First-principles data

WSnLi2O6 (space group P4/m, no. 83)
functional: DFT-PBE
electron effective mass: 0.37 electron masses